{"formula": "uncovered W(110) vs. NH2/NH-terminated amorphous Si3N4 (4.3 and 4.3 per nm² respectively)", "case": "initial uptake of tetrakis(tert-butoxo)hafnium after the inhibitor 3-hexyne (100 Pa; a full layer wherever it stays), precursor at 10 Pa", "xc": "transition-state theory on optB88-vdW//r2SCAN+rVV10 (no better than guessing on published processes)", "remark": "r2SCAN+rVV10 missed its lab check on sticking probabilities; first steps on ideal surfaces, not a film's selectivity; one patch of a glass that a learned potential made; the slab has a lower form; this approach missed its lab check on selectivity; uptake on W(110) is rough", "log10 of the ratio of the uptake rate on W(110) to that on Si3N4 at 150 °C": -30.4, "log10 of the ratio of the uptake rate on W(110) to that on Si3N4 at 250 °C": -26.4, "log10 of the ratio of the uptake rate on W(110) to that on Si3N4 at 350 °C": -22.5}